Simulation summary

According to DFT-HSE06, ThNF (Pmmn) has an energy of formation of -2.9 eV per atom.
At the DFT-PBE level, rhombohedral Gd₃O₂NH₂ (R3m) shows an energy of formation of -2.0 eV per atom.
At the DFT-r2SCAN level, tetragonal ordered Hg₀.₅Cd₀.₅S (P4̄m2) shows an energy of formation of -0.5 eV per atom.
According to r2SCAN+rVV10, trigonal Ba₃HgCd₅P₆ (P31m) has an energy of formation of -0.7 eV per atom.
According to DFT-r2SCAN, monoclinic Sr₃Sn₄O₅Se₆ (Cm) has an energy of formation of -1.5 eV per atom.
At the DFT-r2SCAN level, monoclinic LaWN₃ (C2/m) (spin-unpolarized) shows an energy of formation of -1.1 eV per atom.
According to DFT-r2SCAN, V2(BO3)(CO3) (P2/c) has an energy of formation of -2.1 eV per atom.
According to DFT-r2SCAN, Mo3Be (Pm-3n) has an energy of formation of 0.0 eV per atom.
According to DFT-PBE, orthorhombic Ta₃PdH₃ (Pmma) has an energy of formation of -0.2 eV per atom.
According to r2SCAN+rVV10, monoclinic BaCu₂ZrSe₄ (C2/m) has an energy of formation of -1.3 eV per atom.
According to r2SCAN+rVV10, Ni2SbF6 (P-31m) has an energy of formation of -2.0 eV per atom.
At the DFT-HSE06 level, rhombohedral RbZrAsS (R3m) shows an energy of formation of -1.3 eV per atom.